Computed values

hybrid DFT (HSE06) run on Si on Hf's site in a stack of monoclinic HfO₂(001) between TaN(001) electrodes, d = 2.5 Å from the electrode's outermost plane, interface 1, 1 N + 6 O coordination, 7.5×10¹³ cm^-2 (remark: one site in one model; includes a wider rearrangement of the stack; only its sign was checked against measurements) finished: electron barrier shift (positive for an increase in effective work function) = 0.09 eV
DFT (r2SCAN) run on amorphous InGaZnO4 of low density (5.24 g/cm³), O atom (bonded to 3 In; to 4 In without the defect; 3.60 Å from the defect) at an O vacancy (charge 0; the missing O was bonded to 3 In and 1 Zn; nearest metals In at 1.5 Å, In at 2.0 Å, Zn at 2.8 Å, In at 2.8 Å and In at 3.3 Å) (remark: not checked against measurements; a learned potential made the glass; with the core hole its sign may differ) finished: initial-state oxygen 1s core-electron binding energy minus its mean value in the film without defects = -0.17 eV, initial-state O 1s core-level shift (CLS) from the same atom's binding energy in the pristine structure = -0.11 eV
DFT (r2SCAN) run on 4H-SiC in P63mc, interstitial N next to interstitial O, 4H polytype, charge -1, on the C site with 4 Si at 1.88 to 1.90 Å, atom: N with 1 C at 1.42 Å and 2 Si at 1.68 to 1.74 Å, part of the defect finished: ground-state Bader charge of N = -1.93 e
PBE0-D3(BJ)//ωB97X-D3(BJ) run on the gas-phase dissociative electron attachment e⁻ + WO2I2 → WO2I + I⁻ (remark: not checked against measurements) finished: thermochemical reaction threshold ΔE(0 K) = 0.32 eV
r²SCAN+rVV10 run on 2H-MoS2 in P63/mmc, interstitial B (remark: the spin is unsure; a lower state may be missing) finished: number of unpaired electrons in the +3 charge state = 0.0, number of unpaired electrons in the +2 charge state = 1, number of unpaired electrons in the +1 charge state = 0.0, number of unpaired electrons in the -1 charge state = 0.0, number of unpaired electrons in the -2 charge state = 1, local magnetic moment on the B atom in charge state +2, within its PAW sphere = 0.10 Bohr magnetons
r²SCAN+rVV10 run on triclinic ordered GeSe₀.₇₅S₀.₂₅ in #2, As interstitial, chemically ordered alloy finished: Q_Bader(As), q = +3 = 0.60 e, Q_Bader(As), q = +1 = -0.08 e, Q_Bader(As), q = -1 = -0.11 e
DFT (r2SCAN) run on α-quartz SiO2(0001) with 9.7 geminal silanols per nm², then modified (added HF: 0.7 per nm²), recoil ejection of F from the surface, PKA: F with 1 F–Si bond to the surface, depth from topmost atom: 2.44 Å, direction: outward normal, cell: 1.44 nm², temperature: 0 K finished: F–Si bond length to the surface before the recoil = 1.59 Å, initial Bader charge of the F recoil atom = -0.84 e, average QTAIM charge of the Si atoms directly bonded to it before the impulse = 3.24 e
PBE0-D3(BJ)//ωB97X-D3(BJ) run on gas-phase dissociation BuPO3H2 → CH3CH2CH2CH2PO2OH + H, parent molecule: butylphosphonic acid (remark: not checked against measurements) finished: bond dissociation energy (BDE) at 0 K = 4.59 eV
r²SCAN with a full core hole run on amorphous oxide with a metal composition of In:Ga:Zn = 3:1:2, O atom (neighbours Zn at 1.90 Å (which has 4 O), In at 2.05 Å (5 O), In at 2.06 Å (6 O)), defect-free, melt-quenched sample 1, broadened by 1 eV, energy scale aligned to the experimental peak of ZnO (remark: such values missed their lab check; a learned potential made the glass) finished: photon energy at which the O K-edge absorption cross section first reaches 0.25 Mb = 531.63 eV, O K-edge XAS centroid (528–548 eV) = 538.46 eV, E_peak (O K-edge XAS, peak 1 of 5) = 533.7 eV, O K-edge photoabsorption peak location (no. 2 of 5) = 537.3 eV, O K-edge absorption peak energy (3rd of 5 peaks) = 539.4 eV, O K-edge XANES peak energy (peak 4 of 5) = 542.0 eV
rev-vdW-DF2 run on surface-bound SiBr₂Cl₂ on (10-11)-oriented hexagonal MoSi₂ with silicon termination finished: ΔZPVE on adsorption = 0.02 eV, net charge of the adsorbed species by Bader analysis = -0.03 e, work function change upon adsorption at one adsorbate per 1.07 nm² = -0.14 eV, highest harmonic wavenumber of the adsorbate = 582 cm^-1
r²SCAN with spin–orbit coupling + Boltzmann transport with a constant mean free path run on B32 CdLi, DFT-r2SCAN optimised crystal structure (remark: the same calculation in r2SCAN missed its lab check) finished: ordinary R_H at 295 K (low-field limit, negative if electron-like) = 0.670 ×10⁻¹⁰ m³/C
r²SCAN+rVV10 run on bilayer of MoSSe (S-Mo-Se from the bottom) on MoSe2 sliding from AbA BaB to AbA CbC stacking, stacking written from the bottom layer up, anion sites capitalized, lattice mismatch fully accommodated by strain (remark: not checked against measurements) finished: interlayer binding energy (BE) for the stacking sequence AbA BaB = 21.70 meV Å⁻², energy barrier for sliding out of AbA BaB stacking = 21.60 meV per unit cell, area-normalised barrier to interlayer sliding from AbA BaB stacking = 2.337 meV Å⁻², sliding barrier height (initial stacking AbA CbC) = 6.71 meV per unit cell, maximum interlayer shear stress for sliding out of AbA BaB stacking = 523 MPa
B2GP-PLYP-D3(BJ)//ωB97X-D3(BJ) run on gaseous MoI5⁺, triplet, rearranged, cation of: molybdenum pentaiodide (remark: the singlet is spin-contaminated, so the true gap is probably about twice this; a ground state's spin is unsure) finished: electronic energy difference (singlet minus triplet) = 0.04 eV
PBE0-D3(BJ)/SMD//B3LYP-D4 with no outer waters run on aqueous conversion of [Fe(C6H5N3)(H2O)5]³⁺ (octahedral, sextet, ligand bound by 1 ring N, protonated at ring N) to [Fe(C6H6N3)(OH)(H2O)4]³⁺ (octahedral, sextet, ligand bound by 1 ring N, protonated at ring N ×2), balanced by liquid water; ligand, in any protonation state: benzotriazole (remark: not checked against measurements) finished: standard Gibbs free energy change at 25 °C = 30.0 kJ/mol
TASK run on near-interface oxygen vacancy in a-Al₂O₃/a-InGaZn₄O₇, at a depth of 0.2 Å in amorphous InGaZn₄O₇ from interface 2 (remark: one site in one model; shallow levels aren't counted; a lower structure may be missing) finished: stable charge state at the VBM of amorphous InGaZn₄O₇ = 2 e, defect charge state with the Fermi level at the conduction band edge of amorphous InGaZn₄O₇ = 0.00 e
DD-PBE0 on HSE06 geometries run on corundum (aluminium oxide), Al monovacancy neighboring a Si-on-Al substitution, charge +1, spin 3/2, about C3 symmetry, nucleus: Al with 6 O at 1.85 to 1.96 Å, 4.0 Å from the atom with the most spin, mean of 3 alike (remark: the ground state is unsure) finished: ²⁷Al quadrupolar coupling constant = 3.13 MHz, net spin within the atom's Voronoi cell = 0.006 electrons